Compound & Case & Functional & Si-C distance at the transition state (a bond that the reaction forms) [Å] & Scissile Si–Si bond length in the transition-state geometry [Å] \\
\hline
F/Si(100)-(2×1) with F-Si-Si-F dimers & etch step (*Si)2(*SiF)SiF + CF3(g) → (*Si)(*SiF)SiF(CF3) + *Si• (CF3• breaking the Si-Si back bond), simulation box with 1.18 nm² in-plane area & r2SCAN+rVV10 & 2.59 & 2.44 \\